First-principles data

- dimerized Si(100) (2×1) with one Si-Cl bond on every dimer atom vs. a-SiO2 with [OH] = 4.1 nm⁻², initial uptake of HfCl4 after the inhibitor (dimethylamino)trimethylsilane (100 Pa; a full layer wherever it stays), at 10 Pa precursor: transition-state theory on r²SCAN+rVV10 (no better than guessing on published processes) (remark: this method missed its lab check on sticking probabilities; first steps on ideal surfaces, not a film's selectivity; one patch of a glass that a learned potential made; the limits are for a further step that takes 1 s or no time; the slab has a lower form; this approach missed its lab check on selectivity; uptake on Cl-terminated Si is rough; uptake on SiO2 may be too high) lower limit of log10 of the uptake rate on Cl-terminated Si over that on SiO2 (150 °C) -26.2, lower limit of log10 of the uptake rate on Cl-terminated Si over that on SiO2 (250 °C) -23.3, upper limit of log10 of the uptake rate on Cl-terminated Si over that on SiO2 (150 °C) -16.2, upper limit of log10 of the uptake rate on Cl-terminated Si over that on SiO2 (250 °C) -13.1